First-principles data

HfO2 (Pca2_1, no. 29), C at the O position complexed with C at the O position, charge -1, spin 1/2, on the O site with 4 Hf at a mean 2.18 Å and the O site with 4 Hf at a mean 2.18 Å, about C1 symmetry, nucleus: Hf with 6 O at 2.04 to 2.26 Å and 1 C at 2.45 Å, 3.55 Å from the atom with the most spin, mean of 2 alike / PBEsol on HSE06 geometries (remark: hardly checked against measurements for such a metal; the electron may be partly the host's own; the orbital term is left out, and may be large; the isotropic part lacks core polarization) / A_iso(¹⁷⁷Hf): 78.5 MHz / dipolar ¹⁷⁷Hf hyperfine coupling constant T (A∥ = a_iso + 2T): 5.69 MHz